Formula, Symmetry, Functional, Bulk modulus [GPa]
TiWC2, R3m, r2SCAN meta-GGA, 332
Co10Ge3Si7, Pmc2_1, r2SCAN meta-GGA, 180